Simulation summary

Task: estimate the r2SCAN result for tetragonal Mg2Ta8V3Be36C30 (P4/mmm, #123).
Answer: formation energy per atom -0.34 eV per atom

Q: What does r2SCAN+rVV10 give for SbSiTe4 (P63/mmc)?
A: The formation energy per atom is 0.08 eV per atom.

Task: estimate the r2SCAN+rVV10 result for orthorhombic GaTiAsO6 (Pna21, #33).
Answer: formation energy per atom -2.25 eV per atom

Task: estimate the r2SCAN result for triclinic B3NO6 (P1, #1).
Answer: formation energy per atom -1.88 eV per atom

Task: estimate the r2SCAN+rVV10 result for orthorhombic manganese cobalt antimonide Mn3CoSb5 (Cmc21, #36).
Answer: formation energy per atom -0.13 eV per atom

Q: What does r2SCAN+U+rVV10 give for orthorhombic MnRhO2(SeO3) (Pna21, #33)?
A: The formation energy per atom is -1.19 eV per atom.

Q: What does r2SCAN give for Mo3Re2C (P4132)?
A: The formation energy per atom is 0.00 eV per atom.

Q: What does r2SCAN+U give for BaFe2TiO6 (R3m)?
A: The formation energy per atom is -2.53 eV per atom.

Task: estimate the PBEsol result for Nb2Fe (Pmmm).
Answer: formation energy per atom 0.00 eV per atom

Q: What does r2SCAN+rVV10 give for monoclinic LaCI (C2/m, #12)?
A: The formation energy per atom is -1.10 eV per atom.

Task: estimate the r2SCAN result for tetragonal Fe-Co-Sn compound Fe2Co3Sn (P4/nmm, #129).
Answer: formation energy per atom -0.09 eV per atom

Q: What does r2SCAN+rVV10 give for monoclinic gallium tin oxide Ga4Sn5O16 (C2/m, #12) (spin polarization neglected)?
A: The formation energy per atom is -1.98 eV per atom.